r2SCAN meta-GGA gives a Ga atom (bonded to 5 O; 2.92 Å from the defect) at interstitial H (charge -1; as a hydroxyl; nearest metals Ga at 2.3 Å, Ga at 2.5 Å, Ga at 2.5 Å, Ga at 2.9 Å and In at 3.3 Å) in a-InGaZnO (In:Ga:Zn = 1:4:1) (remark: not checked against measurements; a learned potential made the glass; metals trap two of the electrons, and in HSE06 such forms are almost never as stable as charge +1; includes a lasting rearrangement of the glass; without the cell's charged background, about 0.2 eV higher per unit of positive charge; with the core hole its sign may differ) an initial-state Ga 1s core-level binding energy shift relative to the Ga average in the defect-free film of 0.00 eV and an initial-state ΔBE(Ga 1s) vs. the same atom without the defect of 0.13 eV.

LAK on r²SCAN geometries gives an O atom (bonded to 2 Ga and 1 Zn; 2.97 Å from the defect) at interstitial H (charge -1; as H on metal; nearest metals Ga at 1.6 Å, Ga at 2.1 Å, Ga at 2.5 Å, Ga at 3.0 Å and Ga at 3.7 Å) in Ga-Zn-O in the amorphous phase (Ga:Zn at. ratio 5:1) (remark: such values missed their lab check; a learned potential made the glass; usually not the lowest form at this charge; includes a lasting rearrangement of the glass) a NQCC C_Q for ¹⁷O of 4.50 MHz.